| formula | symmetry | case | method | result |
|---|---|---|---|---|
| Sc2RuGa8 | P4/mmm, no. 123 | 99Ru Mössbauer spectrum | DFT (r2SCAN) | isomeric shift of ruthenium referred to Ru metal -0.35 mm/s; Ru quadrupole coupling constant -0.04 mm/s |
| L21 Ru2VGe | - | 99Ru Mössbauer spectrum | DFT (r2SCAN) | isomeric shift of ruthenium referred to Ru metal -0.43 mm/s; Ru quadrupole coupling constant 0.00 mm/s |
| LaRuSn | Pnma, no. 62 | 99Ru Mössbauer spectrum | DFT (r2SCAN) | isomeric shift of ruthenium referred to Ru metal -0.47 mm/s; Ru quadrupole coupling constant 0.60 mm/s; V_zz(Ru) 7.79 ×10²¹ V/m²; EFG asymmetry (Ru) 0.27 |
| V6Mo3Ru | P2_1/m, no. 11 | 99Ru Mössbauer spectrum | DFT (r2SCAN) | isomeric shift of ruthenium referred to Ru metal 0.17 mm/s; Ru quadrupole coupling constant -0.16 mm/s; V_zz(Ru) -2.09 ×10²¹ V/m²; EFG asymmetry (Ru) 0.24 |
| ScTiRu2 | P4/mmm, no. 123 | 99Ru Mössbauer spectrum | DFT (r2SCAN) | isomeric shift of ruthenium referred to Ru metal -0.04 mm/s; Ru quadrupole coupling constant 0.03 mm/s; V_zz(Ru) 0.44 ×10²¹ V/m²; EFG asymmetry (Ru) 0.00 |
| InRuO4 | P2/c, no. 13 | 99Ru Mössbauer spectrum | DFT (r2SCAN) | isomeric shift of ruthenium referred to Ru metal 0.03 mm/s; Ru quadrupole coupling constant 0.13 mm/s; V_zz(Ru) 1.69 ×10²¹ V/m²; EFG asymmetry (Ru) 0.10 |
| double perovskite Sr2TbRuO6 | - | 99Ru Mössbauer spectrum | DFT (r2SCAN) | isomeric shift of ruthenium referred to Ru metal 0.08 mm/s; Ru quadrupole coupling constant 0.04 mm/s; V_zz(Ru) 0.56 ×10²¹ V/m²; EFG asymmetry (Ru) 0.84 |
| NbVWRu | F-43m | 99Ru Mössbauer spectrum | DFT (r2SCAN) | isomeric shift of ruthenium referred to Ru metal 0.07 mm/s; Ru quadrupole coupling constant 0.00 mm/s |
| La2CoRu2 | Immm | 99Ru Mössbauer spectrum | DFT (r2SCAN) | isomeric shift of ruthenium referred to Ru metal 0.09 mm/s; Ru quadrupole coupling constant -0.85 mm/s; V_zz(Ru) -11.0 ×10²¹ V/m²; EFG asymmetry (Ru) 0.39 |
| Ho2RuB6 | Pbam | 99Ru Mössbauer spectrum | DFT (r2SCAN) | isomeric shift of ruthenium referred to Ru metal -0.23 mm/s; Ru quadrupole coupling constant -0.25 mm/s; V_zz(Ru) -3.17 ×10²¹ V/m²; EFG asymmetry (Ru) 0.19 |
| Sc2RuZn | P4/mmm, no. 123 | 99Ru Mössbauer spectrum | DFT (r2SCAN) | isomeric shift of ruthenium referred to Ru metal -0.03 mm/s; Ru quadrupole coupling constant 0.46 mm/s; V_zz(Ru) 5.89 ×10²¹ V/m²; EFG asymmetry (Ru) 0.00 |
| CaRuIrAs2 | I-4m2 | 99Ru Mössbauer spectrum | DFT (r2SCAN) | isomeric shift of ruthenium referred to Ru metal -0.61 mm/s; Ru quadrupole coupling constant 0.03 mm/s; V_zz(Ru) 0.38 ×10²¹ V/m²; EFG asymmetry (Ru) 0.00 |
| BaMgRu2Ge2 | P4mm | 99Ru Mössbauer spectrum | DFT (r2SCAN) | isomeric shift of ruthenium referred to Ru metal -0.52 mm/s; Ru quadrupole coupling constant 0.42 mm/s; V_zz(Ru) 5.36 ×10²¹ V/m²; EFG asymmetry (Ru) 0.12 |
| MoRu | Cmmm, no. 65 | 99Ru Mössbauer spectrum | DFT (r2SCAN) | isomeric shift of ruthenium referred to Ru metal 0.04 mm/s; Ru quadrupole coupling constant 0.24 mm/s; V_zz(Ru) 3.10 ×10²¹ V/m²; EFG asymmetry (Ru) 0.49 |
| Y6RuAg5 | Cmmm, no. 65 | 99Ru Mössbauer spectrum | DFT (r2SCAN) | isomeric shift of ruthenium referred to Ru metal 0.05 mm/s; Ru quadrupole coupling constant -0.13 mm/s; V_zz(Ru) -1.71 ×10²¹ V/m²; EFG asymmetry (Ru) 0.23 |
| Sc4ZrRu | P4/mmm, no. 123 | 99Ru Mössbauer spectrum | DFT (r2SCAN) | isomeric shift of ruthenium referred to Ru metal -0.02 mm/s; Ru quadrupole coupling constant 0.39 mm/s; V_zz(Ru) 5.08 ×10²¹ V/m²; EFG asymmetry (Ru) 0.00 |